Calculations on Zr2AuAs4 (zirconium gold arsenide) (space group P-4m2, tetragonal) with HSE06 yield a V/N of 19 Å³/atom.